Simulation summary

clean Al0.5Ga0.5As(110), reaction PH3(g) → PH2* + H* (dissociative adsorption; PH2 goes to the Ga atom and H to the As atom) at two bonded surface atoms (bare Ga and bare As), 1.36 nm² cell | transition-state theory on RPBE//r²SCAN+rVV10 (remark: r2SCAN+rVV10 missed its lab check on barriers; one random arrangement of the alloy) | log10 r (r in s⁻¹ per free site), from the gas phase at 1 Torr and 400 °C: -6.3 | log10 r (r in s⁻¹ per free site), from the gas phase at 1 Torr and 550 °C: -4.7 | log10 r (r in s⁻¹ per free site), from the gas phase at 1 Torr and 700 °C: -3.5
Me2AlCl on H-terminated Si(111) (one H per top-layer Si atom), coverage 0.87 per nm², intact | rev-vdW-DF2//r²SCAN+rVV10 (remark: not checked against measurements; counts from the monomer, though the vapour can be largely dimers) | adsorption energy (negative if bound): -0.46 eV